crystal  symmetry  system  theory  remark  ionization energy [eV]  measured
zinc-blende Sn0.5Ge0.5(110) slab  -  8.8 Å film with H-terminated surfaces  DFT (r2SCAN)  -  4.69  -
InGa2PSb2  I-4m2  (100) surface, 4.3 Å film  hybrid DFT (HSE06)  -  4.91  -
Hf2ZrS3Se3  -  neutral antisite sulfur on the selenium sublattice (next to 1 Hf and 2 Zr) in a sheet, 27 atoms/cell  DFT (r2SCAN)  -  6.12  -
rutile SnO2(001) slab  #136  6.4 Å thin film  PBE+D3(BJ)  -  6.84  SnO2 (P42/mnm): ionisation energy = 7.9 eV (valence band maximum relative to vacuum)
rhombohedral BiSbTe3  #160  two-dimensional (2D) nanosheet, 2-layer stack  r2SCAN+D3(BJ)  doubtful  5.11  -
rhombohedral ordered PbS0.5Se0.5(11-20) slab  #166  8.5 Å thin film  HSE06@PBE  -  5.00  -
rhombohedral ordered AlP0.4As0.6(11-20) slab  #160  4.0 Å thin film  DFT (r2SCAN)  -  6.09  -
w-InN(10-10) slab  -  12.4 Å thin film  HSEsol  -  5.77  -
beta-TaNO(001) slab  -  10.2 Å thin film  PBE0@PBE  -  8.03  -
trigonal GaAl2AsSb2(11-20) slab  #156  6.4 Å thin film  LAK  -  5.14  -
rhombohedral SnBiSbTe4  #166  two-dimensional (2D) nanosheet, 2-layer stack  LAK  -  4.69  -
2H-SnS2  P-3m1  sheet, 4 layers  HSE06@PBE  -  7.16  SnS2 (P-3m1): ionisation energy = 6.54 eV
Al6As5P  Cm  (010) surface, 18.1 Å film  HSE06@PBE  -  5.78  -
beta-Ga2O3  C2/m  (100) surface, 18.2 Å film  PW91  -  7.07  -
ordered Sn0.5Ge0.5S  -  two-dimensional (2D) nanosheet  HSE06@PBE  -  5.23  -
orthorhombic YSc2N3(001) slab  #63  11.7 Å thin film  DFT (PBE)  -  3.36  -
scheelite-type PbWO4(001) slab  #88  14.9 Å thin film  rev-vdW-DF2  -  7.28  -
monoclinic CdBiS2Br(100) slab  #12  19.9 Å thin film  HSE06@PBE  -  5.63  -
tetragonal TlSe(101) slab  #140  10.3 Å thin film  DFT (LDA)  -  5.16  -
Bi3SbTe3Se3  -  two-dimensional (2D) nanosheet  DFT (PBEsol)  -  5.33  -
GaAl3O6  R-3  (11-20) surface, 9.8 Å film  hybrid DFT (HSE06)  -  8.96  -
rhombohedral ordered In0.5Ga0.5Sb0.5As0.5(11-20) slab  #160  8.6 Å thin film  DFT (PBEsol)  -  4.76  -
MoS2  -  iron-on-molybdenum substitution in a sheet, 25% Fe substitution  DFT (LDA)  -  5.21  -
cubic CsO4Cl(001) slab  -  16.2 Å thin film  revTPSS  -  7.07  -